Calculated properties

At the HSE06 level, rhombohedral SrHfP2 (R-3m, No. 166) shows a formation energy of -1.35 eV atom⁻¹.
According to r2SCAN+rVV10, CdSnBiSb (R3m) has a formation energy of 0.09 eV atom⁻¹.
According to r2SCAN+rVV10, orthorhombic Hf2ZrN4 (Pnma, No. 62) has a formation energy of -1.93 eV atom⁻¹.
At the r2SCAN+rVV10 level, trigonal LiHf3Se6 (P-31m, No. 162) shows a formation energy of -1.54 eV atom⁻¹.
According to r²SCAN, monoclinic Sr3In4Al2 (Cm, No. 8) has a formation energy of -0.49 eV atom⁻¹.
According to r²SCAN, cementite-type Co3C has a formation energy of 0.23 eV atom⁻¹. In experiments on it, the formation enthalpy is 4 kcal/mol (298 K).
According to HSE06, monoclinic BaZn2(AsO4)2 (P21/c, No. 14) has a formation energy of -1.81 eV atom⁻¹.
At the r²SCAN level, orthorhombic Pt2PdSi (Cmcm, No. 63) shows a formation energy of -0.58 eV atom⁻¹.
According to r²SCAN, monoclinic Mn2CrI4Br2 (C2/m, No. 12) has a formation energy of -0.88 eV atom⁻¹.
At the r2SCAN+U level, monoclinic BiCrO4F (C2/m, No. 12) shows a formation energy of -1.80 eV atom⁻¹.
At the r²SCAN level, CaIn2O4 (Pnma) shows a formation energy of -2.27 eV atom⁻¹.
At the r2SCAN+rVV10 level, tetragonal Cu2BeSnTe4 (I-4, No. 82) shows a formation energy of -0.23 eV atom⁻¹.
According to HSEsol, In4GeSe8 (R3m) has a formation energy of -0.50 eV atom⁻¹.
According to r²SCAN, monoclinic Mg5ZnO6 (C2/m, No. 12) has a formation energy of -2.73 eV atom⁻¹.
According to r²SCAN, DyPt8P2 (C2/m) has a formation energy of -0.72 eV atom⁻¹.
According to r²SCAN, trigonal MgZnO2 (P3m1, No. 156) has a formation energy of -2.25 eV atom⁻¹.
According to r2SCAN+rVV10, tetragonal SnP has a formation energy of -0.05 eV atom⁻¹.
According to r2SCAN+rVV10, orthorhombic KAgZrTe3 (Cmcm, No. 63) has a formation energy of -0.91 eV atom⁻¹.
At the vdW-DF3-opt2 level, rhombohedral SnSb2Te4 (R-3m, No. 166) shows a formation energy of -0.17 eV atom⁻¹. Measurements on it find a formation enthalpy of -143.6 kJ/mol (298 K, EMF measurements).
According to r²SCAN, hexagonal LaZnGa (P63/mmc, No. 194) has a formation energy of -0.61 eV atom⁻¹.
At the r²SCAN level, cubic HfSb (P213, No. 198) shows a formation energy of -0.61 eV atom⁻¹.
According to r²SCAN, Ti6AuIn (Pm-3) has a formation energy of -0.28 eV atom⁻¹.
According to r2SCAN+rVV10, trigonal Cd5Te4S (P3m1, No. 156) has a formation energy of -0.54 eV atom⁻¹.
At the r²SCAN level, orthorhombic ZrSnTe4 (Cmc21, No. 36) shows a formation energy of -0.64 eV atom⁻¹.
According to r2SCAN+rVV10, tetragonal ZrOTe (P4/nmm, No. 129) has a formation energy of -2.41 eV atom⁻¹.
According to r2SCANh, monoclinic HoTa3O9 (P21/m, No. 11) has a formation energy of -3.34 eV atom⁻¹.
At the r²SCAN level, tetragonal SrRh2Ge2 (I4/mmm, No. 139) shows a formation energy of -0.85 eV atom⁻¹.
According to r²SCAN, BaTi2Nb2O6 (I4/mmm) has a formation energy of -2.88 eV atom⁻¹.
According to r²SCAN, rhombohedral Li8As2Te (R-3m, No. 166) has a formation energy of -0.91 eV atom⁻¹.
At the r²SCAN level, monoclinic CsAsF4 (P21, No. 4) shows a formation energy of -2.58 eV atom⁻¹.
According to r2SCAN+D4, rhombohedral Sc2SBr2 (R-3m, No. 166) has a formation energy of -2.00 eV atom⁻¹.
According to r2SCANh, orthorhombic BaZnCl4 (Pnna, No. 52) has a formation energy of -2.21 eV atom⁻¹.